Calculated properties

crystal & space group & case & functional & remark & result \\
\hline
MgY3Al2 & P4/mmm, tetragonal & - & HSE & - & single-crystal elastic constant C33 83.50 GPa; single-crystal elastic constant C44 67.13 GPa; νH 0.217; longitudinal acoustic velocity (polycrystalline average) 5.374 km/s; shear sound speed (polycrystalline) 3.230 km/s; elastic Debye temperature θD 366.0 K \\
SnGeSe3 & P-31m, trigonal & - & rev-vdW-DF2 & - & single-crystal elastic constant C33 35.35 GPa; single-crystal elastic constant C44 8.57 GPa; νH 0.311 \\
Zn2GaBiO6 & R3, rhombohedral & - & GGA-PBEsol & - & single-crystal elastic constant C33 234.3 GPa; single-crystal elastic constant C44 58.89 GPa; νH 0.328; longitudinal acoustic velocity (polycrystalline average) 5.872 km/s; shear sound speed (polycrystalline) 2.969 km/s; elastic Debye temperature θD 444.1 K \\
Ti3FeTe6 & R-3, rhombohedral & - & r²SCAN & - & single-crystal elastic constant C33 101.4 GPa; single-crystal elastic constant C44 59.07 GPa; νH 0.194; longitudinal acoustic velocity (polycrystalline average) 4.139 km/s; shear sound speed (polycrystalline) 2.551 km/s; elastic Debye temperature θD 291.9 K \\
diyttrium triselenide & P-3m1, trigonal & - & GGA-PBEsol & - & single-crystal elastic constant C33 68.47 GPa; single-crystal elastic constant C44 38.04 GPa; νH 0.389; longitudinal acoustic velocity (polycrystalline average) 3.871 km/s; shear sound speed (polycrystalline) 1.648 km/s; elastic Debye temperature θD 187.7 K \\
TaMoN & P4/nmm & - & GGA-PBEsol & - & single-crystal elastic constant C33 563.7 GPa; single-crystal elastic constant C44 148.5 GPa; νH 0.264; longitudinal acoustic velocity (polycrystalline average) 6.586 km/s; shear sound speed (polycrystalline) 3.731 km/s; elastic Debye temperature θD 537.0 K \\
ordered IrIn0.2Al0.8 & P4/mmm, tetragonal & - & GGA-PBEsol & - & single-crystal elastic constant C33 337.8 GPa; single-crystal elastic constant C44 108.1 GPa; νH 0.294; longitudinal acoustic velocity (polycrystalline average) 5.197 km/s; shear sound speed (polycrystalline) 2.805 km/s; elastic Debye temperature θD 386.6 K \\
ordered MoS0.5Se1.5 & P3m1, trigonal & - & GFN1-xTB (tight binding) & doubtful: it relaxed to a cell whose proportions differ from the given one's by over 8% & single-crystal elastic constant C33 74.80 GPa; single-crystal elastic constant C44 5.49 GPa; νH 0.302 \\
UMo4C4 & I4/m, tetragonal & - & GGA-PBEsol & - & single-crystal elastic constant C33 415.9 GPa; single-crystal elastic constant C44 150.2 GPa; νH 0.278; longitudinal acoustic velocity (polycrystalline average) 6.353 km/s; shear sound speed (polycrystalline) 3.526 km/s; elastic Debye temperature θD 512.7 K \\
Tl2MgCl2I2 & I4/mmm & at 1.5 GPa & HSE & - & single-crystal elastic constant C33 47.87 GPa; single-crystal elastic constant C44 5.79 GPa; νH 0.322; longitudinal acoustic velocity (polycrystalline average) 2.744 km/s; shear sound speed (polycrystalline) 1.407 km/s; elastic Debye temperature θD 150.0 K \\
Ti2V3Rh & R-3m, rhombohedral & - & GGA-PBEsol & - & single-crystal elastic constant C33 303.9 GPa; single-crystal elastic constant C44 80.56 GPa; νH 0.333; longitudinal acoustic velocity (polycrystalline average) 6.472 km/s; shear sound speed (polycrystalline) 3.237 km/s; elastic Debye temperature θD 443.8 K \\
TiSHCl & R3m, rhombohedral & - & rev-vdW-DF2 & - & single-crystal elastic constant C33 46.46 GPa; single-crystal elastic constant C44 10.11 GPa; νH 0.252 \\
Ag2IrCl6 & R-3 & - & r2SCAN+D3(BJ) & - & single-crystal elastic constant C33 24.63 GPa; single-crystal elastic constant C44 8.06 GPa; νH 0.325 \\
MgZnGa & P63/mmc, hexagonal & - & HSE & - & single-crystal elastic constant C33 63.65 GPa; single-crystal elastic constant C44 10.04 GPa; νH 0.374; longitudinal acoustic velocity (polycrystalline average) 3.969 km/s; shear sound speed (polycrystalline) 1.782 km/s; elastic Debye temperature θD 229.0 K \\
Hf4NbN4 & I4/m, tetragonal & - & r²SCAN & - & single-crystal elastic constant C33 499.5 GPa; single-crystal elastic constant C44 133.6 GPa; νH 0.249; longitudinal acoustic velocity (polycrystalline average) 6.012 km/s; shear sound speed (polycrystalline) 3.476 km/s; elastic Debye temperature θD 494.1 K \\
CuZr2Sb3 & P-4m2, tetragonal & - & HSE & - & single-crystal elastic constant C33 174.2 GPa; single-crystal elastic constant C44 40.81 GPa; νH 0.278; longitudinal acoustic velocity (polycrystalline average) 4.685 km/s; shear sound speed (polycrystalline) 2.598 km/s; elastic Debye temperature θD 307.7 K \\
BaAuP & I-4m2, tetragonal & - & r²SCAN & - & single-crystal elastic constant C33 127.1 GPa; single-crystal elastic constant C44 25.09 GPa; νH 0.294; longitudinal acoustic velocity (polycrystalline average) 3.608 km/s; shear sound speed (polycrystalline) 1.950 km/s; elastic Debye temperature θD 219.3 K \\
AlSCl & R3m, rhombohedral & - & r2SCAN+D3(BJ) & - & single-crystal elastic constant C33 31.42 GPa; single-crystal elastic constant C44 6.63 GPa; νH 0.260 \\
Rb2GeSe2O8 & R-3m & - & HSE & - & single-crystal elastic constant C33 74.22 GPa; single-crystal elastic constant C44 16.58 GPa; νH 0.292; longitudinal acoustic velocity (polycrystalline average) 3.990 km/s; shear sound speed (polycrystalline) 2.163 km/s; elastic Debye temperature θD 286.5 K \\
Pd2S3 & R-3m, rhombohedral & - & r2SCAN+rVV10 & - & single-crystal elastic constant C33 94.08 GPa; single-crystal elastic constant C44 43.92 GPa; νH 0.302 \\
V4WC4P & R-3m, rhombohedral & - & GGA-PBEsol & - & single-crystal elastic constant C33 449.6 GPa; single-crystal elastic constant C44 98.27 GPa; νH 0.317; longitudinal acoustic velocity (polycrystalline average) 7.528 km/s; shear sound speed (polycrystalline) 3.895 km/s; elastic Debye temperature θD 603.2 K \\
Hg2MgSTe2 & I-4m2 & - & GGA-PBEsol & - & single-crystal elastic constant C33 52.82 GPa; single-crystal elastic constant C44 14.57 GPa; νH 0.373; longitudinal acoustic velocity (polycrystalline average) 3.080 km/s; shear sound speed (polycrystalline) 1.387 km/s; elastic Debye temperature θD 148.3 K \\
Rh3Ni3Cu2Al8 & P4/mmm, tetragonal & - & GGA-PBEsol & - & single-crystal elastic constant C33 226.5 GPa; single-crystal elastic constant C44 115.6 GPa; νH 0.304; longitudinal acoustic velocity (polycrystalline average) 6.413 km/s; shear sound speed (polycrystalline) 3.404 km/s; elastic Debye temperature θD 487.0 K \\
Rb2SCl4 & I4/mmm & - & AM05 & - & single-crystal elastic constant C33 20.37 GPa; single-crystal elastic constant C44 5.57 GPa; νH 0.255; longitudinal acoustic velocity (polycrystalline average) 2.719 km/s; shear sound speed (polycrystalline) 1.559 km/s; elastic Debye temperature θD 158.9 K \\